1. Ba3HfSn2O9 (space group P-3m1, No. 164), Na_Ba defect (site 2 of 2), 1 in every 9 substituted: r2SCAN+D3(BJ) (remark: doubtful) total magnetic moment per cell 1 μB
2. wurtzite cadmium selenide, Pd_Cd defect, 1 in every 18 substituted: DD-RSH-CAM total magnetic moment per cell 2 μB, maximum atom-resolved spin moment 1.061 μB